trigonal Ge6SiC [P3m1], +1.5% biaxial strain parallel to (0001), zero out-of-plane strain | PET-OMAD-S (machine-learned potential) | energy relative to the unstrained cell 4.879 meV/atom | mean in-plane stress, positive in tension 2.576 GPa
rhombohedral Zn3CaSeTe3 [R3m], +1.6% biaxial strain parallel to (0001), zero out-of-plane strain | r²SCAN | energy relative to the unstrained cell 4.814 meV/atom | mean in-plane stress, positive in tension 1.531 GPa